Calculated properties

•N≡Si2Ga dangling bond with an added F, near the interface of Si₃N₄ on polar-face Al₀.₂₅Ga₀.₇₅N, 1.4 Å into amorphous Si₃N₄ from interface 1 (metal-polar Al₀.₂₅Ga₀.₇₅N(0001)/Si₃N₄) by r2SCAN (remark: one site in one model; the site was built around H, so may be tight; a lower structure may be missing; the passivant doesn't stay bonded at the defect; the defect moves or rebonds away from this site; not checked against measurements) -> energy gained by binding F, relative to interstitial F 4.7 Å into a-Si₃N₄, for EF at the centre of the Al₀.₂₅Ga₀.₇₅N gap -1.25 eV, E_bind(F) referenced to F interstitial 4.7 Å deep in a-Si₃N₄, EF = EC of Al₀.₂₅Ga₀.₇₅N, positive for binding -2.02 eV